Simulation summary

With DFT-PBEsol, we obtain for Cu3NiTe2Se2 (Cmm2) a DOS near EF (about ±0.4 eV) of 0.720 states/eV per atom, a shear modulus (VRH average) of 13.16 GPa, a polycrystalline Young's modulus (Hill) of 34.56 GPa, a highest zone-center phonon frequency of the computed cell of 240.8 cm^-1, an enthalpy of mixing ΔH_mix from the P-43m end members Cu3NiTe4 and Cu3NiSe4 of -8.648 meV per atom and a Poisson's ratio νH in the Hill approximation of 0.313.

Calculations on the (001) surface of ZrTaSi (I4/mmm) (14.6 Å film) with DFT-r2SCAN (remark: doubtful) yield a DOS near EF (about ±0.2 eV) of 0.537 states/eV per atom.

With DFT-r2SCAN, we obtain for AuInTe4 (P-1) a cell length a of 4.313 Å, a unit-cell edge length b of 6.883 Å, a lattice constant c of 7.274 Å, a D_calc of 7.530 g/cc, a nearest-neighbor distance averaged over all atoms of 2.758 Å and an average bond length from Au to its 6 closest atoms of 2.966 Å.

With PET-OMat-S (machine-learned potential), we obtain for CrIr2Rh (Ama2) an E_f of -0.21 eV atom⁻¹.

With rMS-RPBEl, we obtain for TiRu3P2 (Pmc2_1) (remark: doubtful: it includes the strain energy of another functional's geometry) an E_f of -0.77 eV atom⁻¹.

Calculations on the (10-10) surface of CaLa2Te3 (P-3m1) (3.9 Å film) with DFT-PBEsol yield a DOS near EF (about ±0.2 eV) of 1.196 states/eV per atom.

Calculations on Co3Pt4Cu(110) surface (P4/mmm) (thickness t = 9.5 Å) with HISS yield a computed energy band gap of 0.00 eV.

With DFT-r2SCAN, we obtain for a neutral Al-on-Ga antisite (site 1 of 2) in Ga4Al3As7 (P1) (42-atom cell, from the pure elements) a formation energy of -0.35 eV.

With DFT-r2SCAN, we obtain for Nb substituting for Ge in A15 V3Ge (Pm-3n) (1 in 8) a DOS near EF (about ±0.4 eV) of 1.061 states/eV per atom.

With BEEF-vdW, we obtain for NbSi15N16O8 (P1) a highest spin moment of any atom of 0.727 μ_B.

Calculations on Ga substituting for In in InSn (P-6m2) (1 in 18) with DFT-r2SCAN yield an average of the 12 shortest interatomic distances from the doping site of 3.279 Å and a relative change in volume per atom of -0.588 %.

Calculations on Ag substituting for Sn in rutile SnO2 (P42/mnm) (1 in 8) with DFT-r2SCAN yield a cell length a of 4.782 Å, a lattice constant c of 3.186 Å, an average of the 6 shortest interatomic distances from the doping site of 2.073 Å and a relative change in volume per atom of 0.468 %.

Calculations on the (010) surface of NiAu2CuSn2 (Immm) (8.3 Å film) with SCAN+rVV10 yield a work function Φ of 4.71 eV.

Calculations on a neutral He interstitial in Y4Zn3In (R-3m) (32-atom cell) with SOGGA yield a DOS near EF (about ±0.4 eV) of 0.751 states/eV per atom.

Calculations on HfAgZn (I4mm) with DFT-PBEsol yield a C13 of 113.8 GPa, a C33 of 141.0 GPa, a C44 of 76.99 GPa and a Poisson's ratio νH in the Hill approximation of 0.366.

With r2SCAN+SOC, we obtain for neutral Ag on the La site in MgLaAgSi2 (I-4m2) (25-atom supercell, elemental reference states) (remark: doubtful: it includes the strain energy of another functional's geometry) a formation energy of 3.65 eV.

Calculations on WMoRu5Co (Amm2) with DFT-r2SCAN yield a cell length a of 4.284 Å, a unit-cell edge length b of 5.417 Å and a lattice constant c of 9.376 Å.

Calculations on substitutional Sb on the Mn site in MnSe (P4/nmm) (1/16 substitution) with rVV10 yield a DOS near EF (about ±0.4 eV) of 0.217 states/eV per atom, a spin polarization P close to the Fermi level of -36.06 %, a total spin magnetic moment of the cell of 3.988 μ_B and a highest spin moment of any atom of 3.702 μ_B.

With DFT-PBEsol, we obtain for a neutral vacant Pd site in Pd6BiO8 (Fm-3m) (30-atom supercell, elemental reference states) a formation energy of 0.67 eV.

With PET-OMat-S (machine-learned potential), we obtain for C substituting for N in Zr2InN (P63/mmc) (1 in 8) an energy of substitution of 1.32 eV.

With DFT-r2SCAN, we obtain for Zr substituting for Ga in zinc-blende GaN (F-43m) (1 in 16) a cell length a of 4.556 Å, an average of the 4 shortest interatomic distances from the doping site of 2.064 Å and a relative change in volume per atom of 3.337 %.

Calculations on SrHN(001) surface (Cmcm) (thickness t = 10.8 Å) with DFT-HSE06 yield a computed energy band gap of 2.17 eV.

Calculations on the (110) surface of ScAg8 (I4/mmm) (12.2 Å film) with HSEsol yield a DOS near EF (about ±0.2 eV) of 0.363 states/eV per atom.

Calculations on substitutional Ba on the La site in La2Ir3CoSi4 (P-4m2) (1/6 substitution) with DFT-r2SCAN yield a cell length a of 4.093 Å, a lattice constant c of 10.52 Å, an average of the 16 shortest interatomic distances from the doping site of 3.323 Å and a relative change in volume per atom of 1.843 %.